First-principles data

Li2SrGeS4 (100) surface [#121], 9.8-Å-thick slab by HSE06 → electron affinity 3.66 eV
Pt3Ge2 [Cmcm], Re substituting for Pt (10-fold site), 16.7% Re by HISS → density of states within about 0.4 eV of the Fermi level 0.278 states/eV per atom
delafossite PdCoO2 by PBEsol+DMFT → largest lasting moment of a d shell in the paramagnet 0.090 μB, largest instantaneous moment of a d shell 1.032 μB
W by r2SCAN+SOC (remark: doubtful) → density of states within about 0.4 eV of the Fermi level 0.455 states/eV per atom
Mg2VO3 [#12] by HSE06 → calculated widest gap near the Fermi level 2.908 eV, calculated gap between filled and empty levels 2.908 eV, largest spin moment on one atom 2.321 μB
WMo3S4Te4 [#25], neutral V_Te defect (next to 3 Mo), simulation box of 24 atoms by r2SCAN+rVV10 → mean outward shift of the defect site's first shell of neighbours -0.067 Å, largest shift of a host atom 0.079 Å
SrMgZn2Ge2 [#164] by r2SCAN → density of states within about 0.4 eV of the Fermi level 0.129 states/eV per atom
Ba3NiN2O [#123], neutral V_Ba defect (6-fold site), 28 atoms per supercell, pure elements as reference by r2SCAN → formation energy 4.02 eV
Hf2Ta2AlC3 [#194], Ga_Al defect, 25% Ga substitution by HISS → density of states within about 0.4 eV of the Fermi level 0.207 states/eV per atom
Zr4NbN4 [#87] by PBEsol → volume 12.7 Å³ per atom
Zr3N4 (11-20) surface [#166], 6.8-Å-thick slab by HSE06 → surface energy 2.03 J/m²
Cd2HgO3 (11-20) surface [#166], 3.4-Å-thick slab by HISS+SOC → calculated smallest direct gap 3.306 eV